[r2SCAN+rVV10] GaSi2As (R3m, No. 160): net moment = 0.00 μB/atom
[DFT (r2SCAN)] Bi2O3 (P1): net moment = 0.00 μB/atom
[DFT (r2SCAN)] TaNb2AuC2S (R3m): net moment = 0.00 μB/atom
[DFT (r2SCAN)] PbGaZr4C2 (P-6m2, No. 187): net moment = 0.00 μB/atom
[r2SCAN+U] Ca2SrN2 (Pbcn, No. 60): net moment = 0.00 μB/atom
[DFT (r2SCAN)] La2GeTe (R-3m, No. 166): net moment = 0.00 μB/atom
[DFT (r2SCAN)] HfTi2CN2 (P-3m1): net moment = 0.00 μB/atom
[r2SCAN+rVV10] Na3SbO (P-1, No. 2): net moment = 0.00 μB/atom
[DFT (r2SCAN)] GaPt (Pnma, No. 62): net moment = 0.00 μB/atom
[DFT (r2SCAN)] ZrSm2PbO7 (Ama2, No. 40) (remark: 4f moments left out): net moment = 0.00 μB/atom
[DFT (r2SCAN)] SnScRbO4 (Pm, No. 6): net moment = 0.00 μB/atom
[DFT (r2SCAN)] Al5Hf17Y4Ca6Sr2Te12 (I4/mmm, No. 139): net moment = 0.00 μB/atom
[DFT (PBEsol)] Ni12VSi3 (Im-3m, No. 229): net moment = 0.00 μB/atom
[DFT (r2SCAN)] Sc5Hf2Cd2B12 (P-3m1): net moment = 0.00 μB/atom
[r2SCANh] Mg2Ag3SbO6 (C2/m, No. 12): net moment = 0.00 μB/atom
[r2SCAN+U] Ti4MnSr3O12 (P42/nmc, No. 137) (remark: the magnetic order is undecided): net moment = 0.25 μB/atom